Simulation summary

Crystal  Symmetry  Functional  Remark  Excess enthalpy over a mechanical mixture of P21/c OsSbTe and P21/c OsSbS [meV atom⁻¹]
triclinic ordered OsSbTe0.75S0.25  P1, #1  MS-PBEl  doubtful: it includes the strain energy of another functional's geometry  41.47